Calculated properties

Q: What does PBEsol give for BiPb11 in Pmm2 (ε = +1.6% along [001], all other strain components zero) (remark: doubtful: the k-mesh, or the interpolation on it, may be too coarse)?
A: The mean nearest-neighbor separation is 3.469 angstrom, the shortest Bi–neighbor distance in the first coordination shell is 3.478 angstrom and the maximum first-shell bond length around bismuth is 3.579 angstrom.

Q: What does PBEsol give for K4CuCrS4 in I222 (+2% biaxial strain in the (001) plane, other dimensions held)?
A: The mean nearest-neighbor separation is 2.663 angstrom, the shortest S–neighbor distance in the first coordination shell is 2.292 angstrom and the maximum first-shell bond length around sulfur is 2.355 angstrom.